Calculated properties

rev-vdW-DF2 gives a neutral W vacancy (next to 5 Se and 1 Te) in WSeTe (space group Pm) (24-atom cell) a mean outward shift of the defect site's first shell of neighbours of 0.025 Å and a largest shift of a host atom of 0.553 Å.

LDA predicts that a sheet of SnGeS2 (space group P21/m) (2 layers) has a hole mass (harmonic mean over directions) of 0.434 m_e.

PBEsol predicts that neutral P_Al in GaAlP2 (space group R3m) (28-atom cell) has a mean outward shift of the defect site's first shell of neighbours of 0.031 Å and a largest shift of a host atom of 0.073 Å.

PBE predicts that Ti4NbN5(001) surface (space group Immm) (15.2 Å film) has a mean distance to the nearest neighbour of 2.072 Å, a distance between the film's outermost nuclei of 13.60 Å and a shortest distance between two atoms of 1.965 Å.

PBEsol predicts that CaCd2As2(11-20) surface (space group P-3m1) (8.7 Å film) has an electron affinity of 3.8 eV.

PBE+D3(BJ) predicts that the (100) surface of SrCu2O3 (space group Pmmn) (9.9 Å film) has a work function of 4.4 eV.

PBE predicts that Pb5S4Te(11-20) surface (space group R-3m) (4.3 Å film) has a mean distance to the nearest neighbour of 2.761 Å, a distance between the film's outermost nuclei of 2.489 Å and a shortest distance between two atoms of 2.720 Å.

PBE gives a two-dimensional crystal of TiPI (space group P3m1) (2 layers) (remark: doubtful) an ionization energy of 3.8 eV.

revPBE gives the (0001) surface of MoPb2 (space group P6422) (10.1 Å film) (remark: doubtful: it includes the strain energy of another functional's geometry) a surface energy of -0.2 J/m2.

PBEsol predicts that the (110) surface of Ta2V3CN4 (space group I4/mmm) (4.2 Å film) has a surface energy of 1.3 J/m2.

PET-OMat-S (machine-learned potential) predicts that W substituting for Ti in TiNbAlC (space group P-3m1) (1 in 8) has a substitution energy of 0.7 eV.

PBEsol gives GaAlSeS2 (space group Cm) an energy of mixing from GaAlS3 and GaAlSe3 in the Cm structure of -1.273 meV/atom.